Within WC, BaCaGe(100) (Pnma, no. 62) (4.2 Å film) is found to have a surface energy of 0.70 J/m2. Within PBEsol, the (110) surface of TaW2Mo8 (C2/m) (12.4 Å film) is found to have a surface energy of 3.52 J/m2. Within mBEEF, IrBiP(001) (P2₁/c, no. 14) (11.7 Å film) (remark: doubtful: it includes the strain energy of another functional's geometry) is found to have a surface energy of 1.17 J/m2. NbMo₄(100) (I4/m, no. 87) (10.6 Å film) was studied in HISS (remark: doubtful: it includes the strain energy of another functional's geometry), where its surface energy equals 3.67 J/m2. Within optB88-vdW, Ti₂MoSb(110) (P4/mmm, no. 123) (7.2 Å film) (remark: doubtful: it includes the strain energy of another functional's geometry) is found to have a surface energy of 1.26 J/m2. Within WC, MgHgBeS₃(112̄0) (P3m1, no. 156) (5.8 Å film) (remark: doubtful: it includes the strain energy of another functional's geometry) is found to have a surface energy of 0.46 J/m2. Within optPBE-vdW, IrSb(112̄0) (P6₃/mmc, no. 194) (8.0 Å film) (remark: doubtful: it includes the strain energy of another functional's geometry) is found to have a surface energy of 1.07 J/m2. Within rev-vdW-DF2, the (101) surface of CaPd2Au4 (I4/mmm) (12.7 Å film) (remark: doubtful: it includes the strain energy of another functional's geometry) is found to have a surface energy of 1.31 J/m2. Within HSE06, Sr₄Sb₂N(100) (I4/mmm, no. 139) (7.5 Å film) (remark: doubtful: it includes the strain energy of another functional's geometry) is found to have a surface energy of 0.64 J/m2. LaFeAl₄(001) (Pmma, no. 51) (20.7 Å film) was studied in r2SCAN, where its surface energy equals 1.20 J/m2. InAl₃P₃As(010) (Cm, no. 8) (9.9 Å film) was studied in r2SCAN+D3(BJ)-ATM, where its surface energy equals 1.02 J/m2. LaYAuZn(110) (P4mm, no. 99) (7.7 Å film) was studied in SCAN+rVV10 (remark: doubtful: it includes the strain energy of another functional's geometry), where its surface energy equals 1.12 J/m2.